Crystal & Symmetry & System & Method & Mean atomic volume [Å3/atom] \\
\hline
tetragonal ordered Hf₀.₂₅Zr₀.₇₅Se₂ & P-4m2 & P = 0.5 GPa & PET-MAD-S 1.6 (machine-learned potential) & 24.2 \\